DFT results

Formula  Space group  Functional  Result
BaSbBr  P21/m  r2SCAN+rVV10  N_5d(E_F) of Ba in states/(eV·Ba atom) 0.002; N_5s(E_F) of Sb in states/(eV·Sb atom) 0.002; N_5p(E_F) of Sb in states/(eV·Sb atom) 0.010; N_4p(E_F) of Br in states/(eV·Br atom) 0.00
Mg2Cu3Au4  C2/m  r²SCAN  N_3d(E_F) of Cu in states/(eV·Cu atom) 0.076; N_5d(E_F) of Au in states/(eV·Au atom) 0.055
HoIr3B2  P6/mmm  r²SCAN  N_5d(E_F) of Ho in states/(eV·Ho atom) 0.18; N_5d(E_F) of Ir in states/(eV·Ir atom) 0.34; N_2p(E_F) of B in states/(eV·B atom) 0.13
CoIr3  P4/mmm  r²SCAN  N_3d(E_F) of Co in states/(eV·Co atom) 1.08; N_5d(E_F) of Ir in states/(eV·Ir atom) 0.70
hexagonal YZr₅Al₃  P6₃/mcm, #193  r²SCAN  N_4d(E_F) of Y in states/(eV·Y atom) 0.96; N_4d(E_F) of Zr in states/(eV·Zr atom) 0.96; N_3p(E_F) of Al in states/(eV·Al atom) 0.20
orthorhombic CrRhO₄  Cmmm, #65  r2SCAN+U  N_3d(E_F) of Cr in states/(eV·Cr atom) 0.23; N_4d(E_F) of Rh in states/(eV·Rh atom) 0.31; N_2p(E_F) of O in states/(eV·O atom) 0.15
Zr2VGe2  P4/mbm  r²SCAN  N_4d(E_F) of Zr in states/(eV·Zr atom) 0.70; N_3d(E_F) of V in states/(eV·V atom) 1.10; N_4s(E_F) of Ge in states/(eV·Ge atom) 0.008; N_4p(E_F) of Ge in states/(eV·Ge atom) 0.087
orthorhombic LaAgZn  Pnma, #62  r²SCAN  N_5d(E_F) of La in states/(eV·La atom) 1.02; N_4f(E_F) of La in states/(eV·La atom) 0.12; N_4d(E_F) of Ag in states/(eV·Ag atom) 0.045; N_3d(E_F) of Zn in states/(eV·Zn atom) 0.006
Y2RuIrGa4  Amm2  r²SCAN  N_4d(E_F) of Y in states/(eV·Y atom) 0.78; N_4d(E_F) of Ru in states/(eV·Ru atom) 1.13; N_5d(E_F) of Ir in states/(eV·Ir atom) 0.58; N_4s(E_F) of Ga in states/(eV·Ga atom) 0.043; N_4p(E_F) of Ga in states/(eV·Ga atom) 0.46
tetragonal SrMg₂ZnIn  I4mm, #107  r²SCAN  N_4d(E_F) of Sr in states/(eV·Sr atom) 0.80; N_3d(E_F) of Zn in states/(eV·Zn atom) 0.007; N_5s(E_F) of In in states/(eV·In atom) 0.038; N_5p(E_F) of In in states/(eV·In atom) 1.16
cubic YScPdZn  F-43m, #216  r²SCAN  N_4d(E_F) of Y in states/(eV·Y atom) 0.63; N_3d(E_F) of Sc in states/(eV·Sc atom) 0.69; N_4d(E_F) of Pd in states/(eV·Pd atom) 0.18; N_3d(E_F) of Zn in states/(eV·Zn atom) 0.009
orthorhombic Ti₂NbMn₂  Cmcm, #63  r²SCAN  N_3d(E_F) of Ti in states/(eV·Ti atom) 0.47; N_4d(E_F) of Nb in states/(eV·Nb atom) 0.34; N_3d(E_F) of Mn in states/(eV·Mn atom) 0.51
monoclinic SrPuI₄  C2/m, #12  r2SCAN+rVV10  N_4d(E_F) of Sr in states/(eV·Sr atom) 0.007; N_6d(E_F) of Pu in states/(eV·Pu atom) 0.024; N_5f(E_F) of Pu in states/(eV·Pu atom) 0.55; N_5p(E_F) of I in states/(eV·I atom) 0.003
orthorhombic LaRh₂As  Cmcm, #63  r²SCAN  N_5d(E_F) of La in states/(eV·La atom) 0.32; N_4f(E_F) of La in states/(eV·La atom) 0.055; N_4d(E_F) of Rh in states/(eV·Rh atom) 0.43; N_4s(E_F) of As in states/(eV·As atom) 0.020; N_4p(E_F) of As in states/(eV·As atom) 0.22
monoclinic Sc₂AlGe₂  C2/m, #12  r²SCAN  N_3d(E_F) of Sc in states/(eV·Sc atom) 0.57; N_3p(E_F) of Al in states/(eV·Al atom) 0.13; N_4s(E_F) of Ge in states/(eV·Ge atom) 0.011; N_4p(E_F) of Ge in states/(eV·Ge atom) 0.12
orthorhombic Pd₃Ag  Cmmm, #65  r²SCAN  N_4d(E_F) of Pd in states/(eV·Pd atom) 1.18; N_4d(E_F) of Ag in states/(eV·Ag atom) 0.064
monoclinic CaNiGe  P2₁/c, #14  r²SCAN  N_3d(E_F) of Ca in states/(eV·Ca atom) 0.17; N_3d(E_F) of Ni in states/(eV·Ni atom) 0.30; N_4s(E_F) of Ge in states/(eV·Ge atom) 0.023; N_4p(E_F) of Ge in states/(eV·Ge atom) 0.28
tetragonal TiZn₁₂  I4/mmm, #139  r²SCAN  N_3d(E_F) of Ti in states/(eV·Ti atom) 1.04; N_3d(E_F) of Zn in states/(eV·Zn atom) 0.005
tetragonal Y₄PdAg₃  P4/mmm, #123  r²SCAN  N_4d(E_F) of Y in states/(eV·Y atom) 0.80; N_4d(E_F) of Pd in states/(eV·Pd atom) 0.19; N_4d(E_F) of Ag in states/(eV·Ag atom) 0.064
YHfCu10  Pmmm  r²SCAN  N_4d(E_F) of Y in states/(eV·Y atom) 1.07; N_5d(E_F) of Hf in states/(eV·Hf atom) 1.90; N_3d(E_F) of Cu in states/(eV·Cu atom) 0.17
tetragonal Rh₂CdGa  P4/mmm, #123  r²SCAN  N_4d(E_F) of Rh in states/(eV·Rh atom) 0.49; N_4d(E_F) of Cd in states/(eV·Cd atom) 0.012; N_4s(E_F) of Ga in states/(eV·Ga atom) 0.014; N_4p(E_F) of Ga in states/(eV·Ga atom) 0.12
tetragonal BaMnAgP  P4/nmm, #129  r²SCAN  N_5d(E_F) of Ba in states/(eV·Ba atom) 0.44; N_3d(E_F) of Mn in states/(eV·Mn atom) 0.43; N_4d(E_F) of Ag in states/(eV·Ag atom) 0.013; N_3p(E_F) of P in states/(eV·P atom) 0.042
orthorhombic Pd₂PtAs  Cmcm, #63  r²SCAN  N_4d(E_F) of Pd in states/(eV·Pd atom) 0.30; N_5d(E_F) of Pt in states/(eV·Pt atom) 0.29; N_4s(E_F) of As in states/(eV·As atom) 0.091; N_4p(E_F) of As in states/(eV·As atom) 0.32
orthorhombic Ti₈WSn₂  Immm, #71  r²SCAN  N_3d(E_F) of Ti in states/(eV·Ti atom) 0.86; N_5d(E_F) of W in states/(eV·W atom) 0.20; N_5s(E_F) of Sn in states/(eV·Sn atom) 0.008; N_5p(E_F) of Sn in states/(eV·Sn atom) 0.098